## baddeleyite-type HfO2, Ta(Hf)-Sr(Hf) pair, charge 0, spin 1/2, about C1 symmetry, nucleus: Ta with 7 O at 1.86 to 2.23 Å, part of the defect, 3.87 Å from the atom with the most spin
DD-PBE0 on HSE06 geometries results
remark: transition-metal guests' couplings missed their lab check; the isotropic part lacks core polarization
¹⁸¹Ta anisotropic hyperfine parameter b (A∥ = a + 2b): 0.11 MHz